Computed values

Task: estimate the PBEsol result for Ge5SSe2Te2 (space group Cm).
Answer: formation energy per atom -0.2 eV/atom

Task: estimate the PBEsol result for an I atom occupying a S lattice site in cubic Rb2S (25% I doping) (remark: doubtful).
Answer: M_tot per cell 0.481 μB and maximum atom-resolved spin moment 0.006 μB

Q: What does PBE give for a (101)-oriented tetragonal Ta2Si surface (space group I4/mcm, tetragonal) (9.7 Å thick) (remark: doubtful: it includes the strain energy of another functional's geometry)?
A: The γ_surf is 2.6 J/m^2.

Task: estimate the PBEsol result for a (110)-oriented cubic EuZn3 surface (space group Fm-3m, cubic) (7.0 Å thick).
Answer: γ_surf 0.9 J/m^2